Simulation summary

## BeGeAs2 (11-20) in No. 160, slab thickness = 7.6 Å
LDA results
electron affinity: 4.97 eV

## silver copper sulfide (100) in No. 63, slab thickness = 3.9 Å
PBEsol results
electron affinity: 3.05 eV

## HfGeO4 in I41/a, (001) surface, 5.2 Å film
PBE results
electron affinity: 4.16 eV

## ferroelectric orthorhombic hafnium oxide (100), slab thickness = 7.9 Å
PBE results
electron affinity: 2.88 eV
measured: HfO2 (phase not stated): electron affinity = 2.7 eV

## chalcopyrite magnesium silicon nitride (110) in No. 122, slab thickness = 9.8 Å
PBE results
electron affinity: 2.74 eV

## CuPt-ordered In2PAs (11-20), slab thickness = 6.3 Å
revPBE results
electron affinity: 4.36 eV

## PbSiCS in No. 160, 2D sheet, 1L
HSEsol results
remark: doubtful
electron affinity: 3.76 eV

## hexagonal cadmium telluride (11-20), slab thickness = 7.0 Å
HSE06@PBE results
electron affinity: 3.52 eV
measured: CdTe (zinc blende, F-43m): electron affinity = 4.28 eV (300 K)

## InAlSe3 (11-20) in No. 161, slab thickness = 10.0 Å
HSE06@PBE results
electron affinity: 4.70 eV

## InGaSe2 in No. 160, 2D sheet, 4-layer
PBE0@PBE results
remark: doubtful
electron affinity: 3.81 eV

## tetragonal rutile tin dioxide (001), slab thickness = 4.8 Å
PBEsol results
electron affinity: 5.76 eV
measured: SnO2 (P42/mnm): electron affinity = 4.3 eV

## Tl2O in R-3m, sheet, 1 layer
r2SCAN+D3(BJ) results
electron affinity: 3.80 eV

## cadmium oxide (110) in No. 216, slab thickness = 10.9 Å
PBE+D3 results
electron affinity: 5.02 eV

## MgHgSe2 (11-20) in No. 156, slab thickness = 4.3 Å
LDA results
electron affinity: 4.04 eV

## TiSeS, 2D sheet
PBEsol results
electron affinity: 5.84 eV

## KCaCO3F, thin film exposing the (11-20) face, ≈8 Å thick, O → S substitution at the outermost O sites
PBE results
electron affinity: 1.95 eV

## Na3PS4 in I-43m, (001) surface, 13.8 Å film
PBEsol results
electron affinity: 3.40 eV

## MgCdZn2O4 (010) in No. 38, slab thickness = 7.9 Å
LDA results
electron affinity: 5.81 eV

## BiSc3Se2Te2S2, 2D sheet
PBEsol0 results
remark: doubtful
electron affinity: 4.64 eV

## MgZnO2 in R-3m, (11-20) surface, 9.1 Å film
PBE results
electron affinity: 3.77 eV

## Cs2SnBr2I4 (110) in No. 44, slab thickness = 19.8 Å
HSE06@PBE results
electron affinity: 5.05 eV

## TiO2 in Pnma, (001) surface, 9.0 Å film
optB88-vdW results
electron affinity: 3.97 eV
measured: TiO2 (phase not stated): electron affinity = 3.9 eV

## indium monosulfide in No. 194, 2D sheet, 4-layer
PBE+D3(BJ) results
electron affinity: 4.81 eV

## CsTlClI (110) in No. 99, slab thickness = 3.5 Å
PBE results
electron affinity: 2.05 eV